Simulation summary

formula & system & theory & remark & result \\
\hline
low-density amorphous InGaZnO₄ (5.53 g/cm³) & Zn atom (bonded to 4 O at 1.89 to 2.02 Å), no defects, quench #8 & HSE06 on r2SCAN geometries & such values missed their lab check; a learned potential made the glass & QCC C_Q for Zn-67 -21.7 MHz \\
amorphous indium gallium zinc oxide with an atomic ratio of In:Ga:Zn = 2:1:3 & Zn atom (neighbours O at 1.93, 1.93, 1.97 and 2.00 Å; nearest metal Zn at 2.82 Å; 3.79 Å from the defect) at interstitial H (charge +1; as a hydroxyl; nearest metals Zn at 2.3 Å, Zn at 2.4 Å, Ga at 2.5 Å, In at 2.9 Å and In at 2.9 Å) & r2SCAN & such values missed their lab check; a learned potential made the glass & QCC C_Q for Zn-67 12.9 MHz; ηQ 0.60 \\
amorphous indium gallium zinc oxide with an atomic ratio of In:Ga:Zn = 5:1:6 & Zn atom (bonded to 3 O and 1 H; to 4 O without the defect; 1.88 Å from the defect) at an O vacancy holding one H (charge -1; as H on metal; the missing O was bonded to 1 In, 1 Ga and 1 Zn; nearest metals Ga at 1.8 Å, Zn at 2.1 Å, In at 2.7 Å, In at 3.0 Å and Zn at 3.0 Å) & LAK on r2SCAN geometries & such values missed their lab check; a learned potential made the glass; it may ionize in a larger cell; metals trap two of the electrons, and in HSE06 such forms are almost never as stable as charge +1; includes a lasting rearrangement of the glass & QCC C_Q for Zn-67 25.2 MHz \\
amorphous indium gallium zinc oxide with an atomic ratio of In:Ga:Zn = 3:1:2 & Zn atom (bonded to 4 O and 1 H; to 4 O without the defect; 1.72 Å from the defect) at interstitial H (charge -1; as H on metal; nearest metals Zn at 1.7 Å, Zn at 1.7 Å, In at 3.0 Å, In at 3.2 Å and Ga at 3.3 Å) & LAK on r2SCAN geometries & such values missed their lab check; a learned potential made the glass; the structure isn't a minimum in HSE06; usually not the lowest form at this charge; includes a lasting rearrangement of the glass & QCC C_Q for Zn-67 14.6 MHz \\
amorphous indium gallium zinc oxide with an atomic ratio of In:Ga:Zn = 1:3:6 & Zn atom (bonded to 4 O; 3.68 Å from the defect) at an O vacancy (charge +2; the missing O was bonded to 1 Ga and 3 Zn; nearest metals Zn at 2.1 Å, Ga at 2.3 Å, Zn at 2.5 Å, Zn at 2.6 Å and Zn at 3.1 Å) & LAK on r2SCAN geometries & such values missed their lab check; a learned potential made the glass; includes a lasting rearrangement of the glass & QCC C_Q for Zn-67 37.5 MHz \\
non-crystalline In-Zn oxide of metal composition In:Zn = 1:5 & Zn atom (bonded to 4 O; 2.46 Å from the defect) at interstitial H (charge -1; as a hydroxyl; nearest metals In at 2.3 Å, Zn at 2.4 Å, Zn at 2.5 Å, Zn at 2.5 Å and Zn at 2.6 Å) & LAK on r2SCAN geometries & such values missed their lab check; a learned potential made the glass; metals trap two of the electrons, and in HSE06 such forms are almost never as stable as charge +1 & QCC C_Q for Zn-67 -21.3 MHz \\
non-crystalline Ga-Zn oxide of metal composition Ga:Zn = 1:5 & Zn atom (bonded to 4 O; 3.47 Å from the defect) (the higher in coupling of 2 such) at an O vacancy (charge +2; the missing O was bonded to 4 Zn; nearest metals Zn at 2.1 Å, Zn at 2.3 Å, Zn at 2.3 Å, Zn at 2.4 Å and Zn at 2.9 Å) & LAK on r2SCAN geometries & such values missed their lab check; a learned potential made the glass & QCC C_Q for Zn-67 20.5 MHz \\
non-crystalline In-Zn oxide of metal composition In:Zn = 1:2 & Zn atom (bonded to 4 O; 2.50 Å from the defect) at interstitial H (charge +1; as a hydroxyl; nearest metals Zn at 2.5 Å, Zn at 2.5 Å, In at 2.7 Å, In at 2.9 Å and Zn at 3.1 Å) & r2SCAN & such values missed their lab check; a learned potential made the glass; includes a lasting rearrangement of the glass & QCC C_Q for Zn-67 -28.2 MHz; ηQ 0.75 \\
amorphous indium gallium zinc oxide with an atomic ratio of In:Ga:Zn = 2:1:1 & Zn atom (bonded to 3 O; to 4 O without the defect; 2.35 Å from the defect) at an O vacancy holding one H (charge -1; as H on metal; the missing O was bonded to 2 In and 2 Zn; nearest metals Zn at 1.5 Å, In at 2.1 Å, In at 2.2 Å, Zn at 2.4 Å and In at 3.4 Å) & HSE06 on r2SCAN geometries & such values missed their lab check; a learned potential made the glass; it may ionize in a larger cell; metals trap two of the electrons, and in HSE06 such forms are almost never as stable as charge +1 & QCC C_Q for Zn-67 54.7 MHz \\
amorphous indium gallium zinc oxide with an atomic ratio of In:Ga:Zn = 3:1:1 & Zn atom (bonded to 4 O; to 5 O without the defect; 2.56 Å from the defect) at an O vacancy holding one H (charge -1; as H on metal; the missing O was bonded to 2 In and 2 Zn; nearest metals Zn at 2.0 Å, In at 2.3 Å, In at 2.4 Å, Ga at 2.5 Å and Zn at 2.6 Å) & LAK on r2SCAN geometries & such values missed their lab check; a learned potential made the glass; it may ionize in a larger cell; metals trap two of the electrons, and in HSE06 such forms are almost never as stable as charge +1 & QCC C_Q for Zn-67 15.5 MHz \\
amorphous indium gallium zinc oxide with an atomic ratio of In:Ga:Zn = 1:1:4 & Zn atom (bonded to 4 O; 1.74 Å from the defect) at an O vacancy (charge +2; the missing O was bonded to 1 In, 1 Ga and 2 Zn; nearest metals Zn at 1.7 Å, Zn at 2.1 Å, Ga at 2.3 Å, In at 2.7 Å and Zn at 3.1 Å) & r2SCAN & such values missed their lab check; a learned potential made the glass & QCC C_Q for Zn-67 17.5 MHz; ηQ 0.89 \\
non-crystalline In-Zn oxide of metal composition In:Zn = 1:3 & Zn atom (bonded to 4 O; 2.36 Å from the defect) at interstitial H (charge -1; as a hydroxyl; nearest metals In at 2.3 Å, Zn at 2.4 Å, Zn at 2.6 Å, In at 2.7 Å and Zn at 2.7 Å) & LAK on r2SCAN geometries & such values missed their lab check; a learned potential made the glass; it may ionize in a larger cell; metals trap two of the electrons, and in HSE06 such forms are almost never as stable as charge +1 & QCC C_Q for Zn-67 17.8 MHz \\